Simulation summary

According to HISS, a thin-film stack with amorphous Al2O3 over amorphous InGaZnO4 (interface (1)) (remark: one small model of the interface; the same calculation in HSE06 missed its lab check) has a valence band offset, EV(a-InGaZnO4) − EV(a-Al2O3) of -0.32 eV and a conduction band offset (CBO) of amorphous Al2O3 relative to amorphous InGaZnO4, positive if the Al2O3 CBM is higher of 3.28 eV. At the TASK level, a stack of amorphous Al2O3 on ZnO(11-20) (interface 2) (remark: one small model of the interface; the same calculation in HSE06 missed its lab check) shows an energy by which the VBM of amorphous Al2O3 lies below the VBM of ZnO of 0.80 eV and a conduction band offset, EC(a-Al2O3) − EC(ZnO) of 3.11 eV. According to r²SCAN, a stack of SiO2 on the polar faces of 4H-SiC (model 2) (interface 2, the C face, (000-1), of 4H-SiC against SiO2) (remark: one small model of the interface; the same calculation in HSE06 missed its lab check) has a valence band offset (VBM of 4H-SiC less that of amorphous SiO2) of 2.28 eV and a conduction band offset (CBM of amorphous SiO2 less that of 4H-SiC) of 1.48 eV. At the HSE level, a stack of HfO2/SiO2 on Si0.5Ge0.5(001) strained to Si (interface 2, the first interface of SiO2 with HfO2) (remark: one small model of the interface; the alloy is an ordered stand-in; this method missed its lab check) shows a valence band offset, EV(a-SiO2) − EV(a-HfO2) of -0.30 eV and a conduction band offset (CBO) of amorphous HfO2 relative to amorphous SiO2, positive if the HfO2 CBM is higher of -1.61 eV. At the TASK level, a stack of HfO2/SiO2 on Si(001) (model 2) (interface 3, the second interface of SiO2 with HfO2) (remark: one small model of the interface; the same calculation in HSE06 missed its lab check) shows a valence band offset, EV(a-SiO2) − EV(a-HfO2) of -0.84 eV and a conduction band offset (CBO) of amorphous HfO2 relative to amorphous SiO2, positive if the HfO2 CBM is higher of -2.34 eV. According to TASK, a thin-film stack with amorphous La2O3 over amorphous SiO2 (interface (1)) (remark: one small model of the interface; the same calculation in HSE06 missed its lab check) has a valence band offset, EV(a-La2O3) − EV(a-SiO2) of 2.11 eV and a conduction band offset (CBO) of amorphous SiO2 relative to amorphous La2O3, positive if the SiO2 CBM is higher of 1.53 eV. At the HISS level, a thin-film stack with amorphous Hf0.5Zr0.5O2 over amorphous SiO2 (interface (2)) (remark: one small model of the interface; the same calculation in HSE06 missed its lab check) shows a valence band offset, EV(a-Hf0.5Zr0.5O2) − EV(a-SiO2) of 0.61 eV and a conduction band offset (CBO) of amorphous SiO2 relative to amorphous Hf0.5Zr0.5O2, positive if the SiO2 CBM is higher of 1.83 eV. At the HISS level, a GeO2/Ge(110) stack (interface (2)) (remark: one small model of the interface; the same calculation in HSE06 missed its lab check) shows a valence band discontinuity, Ev(Ge) − Ev(amorphous GeO2) of 3.92 eV and an electron barrier height from the Ge CBM to the amorphous GeO2 CBM of 1.43 eV. According to HISS, a stack of amorphous SiO2 on β-Ga2O3(-201) (interface 1) (remark: one small model of the interface; the same calculation in HSE06 missed its lab check) has a valence band offset (VBM of β-Ga2O3 less that of amorphous SiO2) of 0.91 eV and a conduction band offset (CBM of amorphous SiO2 less that of β-Ga2O3) of 2.28 eV. At the HSE06 on r2SCAN+rVV10 geometries level, a vertical stack of monolayer PtSe2 (top) and polar monolayer CuInP2Se6 (bottom) ((√3×√3)R30° on (1×1), polar layer strained to fit, with PtSe2 on its Cu-free face and its dipole pointing away from that face) (remark: not checked against measurements) shows a ΔEv (PtSe2 edge minus polar-layer edge) of 0.425 eV, an EV − E_vac for PtSe2 (E_vac taken beneath the polar layer) of -5.596 eV, a ΔEC (PtSe2 − polar layer) of 0.254 eV and a PtSe2 CBM referenced to the vacuum level on the polar-layer side of -3.651 eV. According to r²SCAN, a thin-film stack with amorphous HfO2 over amorphous InGaZnO4 (interface (2)) (remark: one small model of the interface; the same calculation in HSE06 missed its lab check) has a valence band offset, EV(a-InGaZnO4) − EV(a-HfO2) of -0.42 eV and a conduction band offset (CBO) of amorphous HfO2 relative to amorphous InGaZnO4, positive if the HfO2 CBM is higher of 3.35 eV. According to HISS, a stack of Al2O3 on Si(001) (interface 2, the lower (001) face of Si against Al2O3) (remark: one small model of the interface; the same calculation in HSE06 missed its lab check) has a valence band discontinuity, Ev(Si) − Ev(amorphous Al2O3) of 3.88 eV and an electron barrier height from the Si CBM to the amorphous Al2O3 CBM of 1.22 eV.